Calculated properties

Within r2SCAN+rVV10 with HSE06 band edges, Pnnm Bi2O2S(021) on P63mc MgTe(10-10) (remark: this method missed its lab check) is found to have a conduction band offset (film relative to the substrate) of -2.10 eV.
Within r2SCAN+rVV10 with HSE06 band edges, Aea2 Si2CN4(100) on Fd-3m C(110) (remark: this method missed its lab check) is found to have a conduction band offset (film relative to the substrate) of -0.93 eV.
P21/m HfS3(001) on Fm-3m PbTe(100) was studied in r2SCAN+rVV10 with HSE06 band edges (remark: this method missed its lab check), where its conduction band offset (film relative to the substrate) equals 0.04 eV.
a film of GeS(100) (Pnma) on Bi2O3(010) (P21/c) was studied in r2SCAN+rVV10 with HSE06 band edges (remark: this method missed its lab check), where its conduction band offset (film relative to the substrate) equals 0.71 eV.
a film of BiVO4(010) (Pbcn) on TaON(100) (P21/c) was studied in r2SCAN+rVV10 with HSE06 band edges (remark: this method missed its lab check), where its conduction band offset (film relative to the substrate) equals -0.52 eV.
Within r2SCAN+rVV10 with HSE06 band edges, Fm-3m PbSe(100) on Cmcm CaSO4(010) (remark: this method missed its lab check) is found to have a conduction band offset (film relative to the substrate) of -4.06 eV.
P42/mnm TiO2(101) on Pnma PbBr2(001) was studied in r2SCAN+rVV10 with HSE06 band edges (remark: this method missed its lab check), where its conduction band offset (film relative to the substrate) equals -0.38 eV.
I-43d Bi4Si3O12(110) on P4/nmm CaHI(001) was studied in r2SCAN+rVV10 with HSE06 band edges (remark: this method missed its lab check), where its conduction band offset (film relative to the substrate) equals -0.63 eV.
a film of Bi2S3(100) (Pnma) on SrBr2(001) (P4/n) was studied in r2SCAN+rVV10 with HSE06 band edges, where its conduction band offset (film relative to the substrate) equals -3.26 eV.
P-3m1 BaMg2Bi2(0001) on Fm-3m Rb2Se(111) was studied in r2SCAN+rVV10 with HSE06 band edges (remark: this method missed its lab check), where its conduction band offset (film relative to the substrate) equals -0.08 eV.
Cmc21 Bi2GeO5(100) on I4mm BaSrTi2O6(110) [perovskite (100)] was studied in r2SCAN+rVV10 with HSE06 band edges (remark: this method missed its lab check), where its conduction band offset (film relative to the substrate) equals -0.32 eV.
a film of PbS(111) (Fm-3m) on NdCuS2(001) (P21/c) was studied in r2SCAN+rVV10 with HSE06 band edges (remark: 4f levels left out; this method missed its lab check), where its conduction band offset (film relative to the substrate) equals -0.61 eV.
a film of TlI(010) (Cmcm) on Cs2PtCl6(110) (Fm-3m) was studied in r2SCAN+rVV10 with HSE06 band edges (remark: this method missed its lab check), where its conduction band offset (film relative to the substrate) equals 1.35 eV.
a film of Bi12GeO20(110) (I23) on TlI(010) (Cmcm) was studied in r2SCAN+rVV10 with HSE06 band edges (remark: this method missed its lab check), where its conduction band offset (film relative to the substrate) equals -0.40 eV.
a film of YOF(0001) (R-3m) on PbS(111) (Fm-3m) was studied in r2SCAN+rVV10 with HSE06 band edges (remark: this method missed its lab check), where its conduction band offset (film relative to the substrate) equals 2.54 eV.
Ibam SiSe2(010) on I4mm Pb2ZrTiO6(110) [perovskite (100)] was studied in r2SCAN+rVV10 with HSE06 band edges, where its conduction band offset (film relative to the substrate) equals -1.55 eV.
a film of Bi2O2Se(112) (I4/mmm) on AlInN2(110) (Pmc21) [wurtzite (10-10)] was studied in r2SCAN+rVV10 with HSE06 band edges, where its conduction band offset (film relative to the substrate) equals -1.32 eV.
Within r2SCAN+rVV10 with dielectric-dependent hybrid r2SCAN band edges, a film of Ge(110) (Fd-3m) on Si(110) (Fd-3m), coincidence cell 3 (remark: this method missed its lab check) is found to have a conduction band offset (film relative to the substrate) of 0.28 eV. Experimentally, the interface of Si with Ge has a conduction band offset of 0.05 eV (in size, (001) face, Ge deposited by CVD on (001) Si, probably not pseudomorphic, reverse-bias capacitance).
a film of ScAlN2(010) (Pmc21) [wurtzite (10-10)] on PbSe(100) (Fm-3m) was studied in r2SCAN+rVV10 with HSE06 band edges (remark: this method missed its lab check), where its conduction band offset (film relative to the substrate) equals 2.78 eV.
Pnnm In4Te3(010) on Fm-3m PbSe(100) was studied in r2SCAN+rVV10 with HSE06 band edges (remark: this method missed its lab check), where its conduction band offset (film relative to the substrate) equals 0.52 eV.
Within r2SCAN+rVV10 with HSE06 band edges, a film of ZnSb(010) (Pbca) on BiS2(10-1) (C2/m) (remark: this method missed its lab check) is found to have a conduction band offset (film relative to the substrate) of 0.01 eV.
a film of BiCuS2(001) (Pnma) on InSbS3(001) (Pnma) was studied in r2SCAN+rVV10 with HSE06 band edges (remark: this method missed its lab check), where its conduction band offset (film relative to the substrate) equals -0.36 eV.
a film of Cu2ZnGeTe4(100) (I-4) on BiCuS2(001) (Pnma) was studied in r2SCAN+rVV10 with HSE06 band edges (remark: this method missed its lab check), where its conduction band offset (film relative to the substrate) equals 0.33 eV.
a film of PbTe(111) (Fm-3m) on MoTe2(0001) (P63/mmc) was studied in r2SCAN+rVV10 with HSE06 band edges (remark: this method missed its lab check), where its conduction band offset (film relative to the substrate) equals -0.23 eV.
a film of MoS2(0001) (P63/mmc) on PbS(111) (Fm-3m) was studied in r2SCAN+rVV10 with HSE06 band edges (remark: this method missed its lab check), where its conduction band offset (film relative to the substrate) equals -0.03 eV.
Within r2SCAN+rVV10 with HSE06 band edges, a film of Ba2ZrS4(001) (I4/mmm) on PbSe(100) (Fm-3m) (remark: this method missed its lab check) is found to have a conduction band offset (film relative to the substrate) of 0.22 eV.
F-43m GaAs(111)B on F-43m GaP(111)A, fit 4 was studied in r2SCAN+rVV10 with dielectric-dependent hybrid r2SCAN band edges (remark: not checked against measurements), where its conduction band offset (film relative to the substrate) equals -0.41 eV.
a film of RbErO2(10-11) (R-3m) on CsPbCl3(110) (Pm-3m) was studied in r2SCAN+rVV10 with HSE06 band edges (remark: 4f levels left out; this method missed its lab check), where its conduction band offset (film relative to the substrate) equals 2.96 eV.
a film of Bi2Se3O10(100) (C2/c) on BiCuS2(100) (Pnma) was studied in r2SCAN+rVV10 with HSE06 band edges (remark: this method missed its lab check), where its conduction band offset (film relative to the substrate) equals 0.36 eV.
a film of PbTe(111) (Fm-3m) on MoSe2(0001) (P63/mmc) was studied in r2SCAN+rVV10 with HSE06 band edges (remark: this method missed its lab check), where its conduction band offset (film relative to the substrate) equals -0.35 eV.
a film of PdSe2(001) (Pbca) on ZrSe3(101) (P21/m) was studied in r2SCAN+rVV10 with HSE06 band edges, where its conduction band offset (film relative to the substrate) equals 0.15 eV.
Within r2SCAN+rVV10 with HSE06 band edges, a film of PbS(100) (Fm-3m) on BiS2(10-1) (C2/m) (remark: this method missed its lab check) is found to have a conduction band offset (film relative to the substrate) of 0.05 eV.